Simulation summary

Within vdW-DF-cx, tetragonal Sr2Mo4SiGe3C2 [I4mm, #107] (remark: doubtful: it includes the strain energy of another functional's geometry) is found to have a ΔE_mix vs. P4/mmm SrMo2Si2C and P4/mmm SrMo2Ge2C of -0.774 meV/atom.